Calculated properties

formula	space group	case	functional	result
HfZrO4	P-1	Na on Hf's site, an ordered alloy	DD-RSH-CAM	shortest Na–O separation, defect charge +1 2.04 Å; magnitude of the Na displacement from its lattice site for defect charge +1 0.65 Å; shortest Na–O separation, defect charge 0 2.15 Å; magnitude of the Na displacement from its lattice site for defect charge 0 0.29 Å; shortest Na–O separation, defect charge -1 2.21 Å; magnitude of the Na displacement from its lattice site for defect charge -1 0.18 Å
monoclinic Ga2O3	-	Na at the Ga position, 4i lattice site, nearest-neighbour shell of 6 O atoms, mean separation 1.99 Å	HSE	shortest Na–O separation, defect charge -2 2.11 Å; magnitude of the Na displacement from its lattice site for defect charge -2 0.03 Å